Crystal, Space group, System, Method, Remark, Surface formation energy [J m⁻²]
zircon-type TaBO4, -, (1 1 2)-oriented surface, r2SCAN meta-GGA, -, 1.10
AlTiHf, #194, (0001)-oriented surface, r2SCAN meta-GGA, -, 2.15
RhSbS, #198, (2 1 0)-oriented surface, r2SCAN+rVV10, -, 1.60
KNbO8P2, #14, (0 0 1)-oriented surface, r2SCAN meta-GGA, -, 0.33
InZn2AgSe4, #121, (1 0 2)-oriented surface, r2SCAN meta-GGA, -, 0.38
Cu4TlS3, #123, (0 0 1)-oriented surface, r2SCAN meta-GGA, -, 0.21
alpha-TiY2O5, -, (0 1 0)-oriented surface, r2SCAN meta-GGA, -, 1.17
Ta3Ti5Ra3LiO21, #36, (1 0 1)-oriented surface, r2SCAN meta-GGA, -, 1.02
CdAuLa, #189, (20-21)-oriented surface, DFT (PBEsol), -, 1.01
In4IrSr, #51, (0 1 2)-oriented surface, r2SCAN meta-GGA, -, 0.85
AuHgTeF, #11, (1 1 0)-oriented surface, r2SCAN meta-GGA, -, 0.27
Co9YSi2, #141, (3 1 0)-oriented surface, r2SCAN meta-GGA, -, 2.13
AgPdHf4, #123, (1 0 3)-oriented surface, r2SCAN meta-GGA, -, 1.79
C6O2N4F6, #14, (1 0 -1)-oriented surface, r2SCAN+rVV10, -, 0.12
TaGe, P213, (221) surface, r2SCAN meta-GGA, -, 2.09
Ga2Ce, #191, (20-21)-oriented surface, r2SCAN meta-GGA, -, 1.33
pyrochlore Sn2Tm2O7, -, (3 3 1)-oriented surface, r2SCAN meta-GGA, may be polar, 1.54
antiperovskite Ca3BiN, Pm-3m, (210) surface, r2SCAN meta-GGA, -, 1.05
Al2Cu2SeS3, #5, (0 0 1)-oriented surface, r2SCAN meta-GGA, -, 0.56
Zn2Au4Ag5, #10, (0 0 1)-oriented surface, r2SCAN meta-GGA, -, 0.94
In3CuSb2Te2, #115, (0 0 1)-oriented surface, r2SCAN+rVV10, -, 0.37
HgBeSi2As4, #82, (1 0 0)-oriented surface, r2SCAN meta-GGA, -, 0.59
AlFeMn, #194, (10-12)-oriented surface, r2SCAN meta-GGA, -, 1.85
Fe2SmGe2, #139, (1 0 3)-oriented surface, r2SCAN meta-GGA, -, 1.22